DFT results

| formula | case | theory | remark | binding energy (positive if bound) relative to interstitial F 7.1 Å into the 4H-SiC (Fermi level at the VBM of 4H-SiC) [eV] | binding energy (positive if bound) relative to interstitial F 7.1 Å into the 4H-SiC (Fermi level at mid-gap of 4H-SiC) [eV] | binding energy (positive if bound) relative to interstitial F 7.1 Å into the 4H-SiC (Fermi level at the CBM of 4H-SiC) [eV] |
|---|---|---|---|---|---|---|
| •C≡Si3 center with F added close to the SiO2/4H-SiC{0001} interface of model 3 | distance from interface 2 0.9 Å, within 4H-SiC, (000-1) C-face in contact with SiO2 | HSE06 | one site in one model; the site was built around H, so may be tight; a lower structure may be missing; not checked against measurements | 4.10 | 4.51 | 1.62 |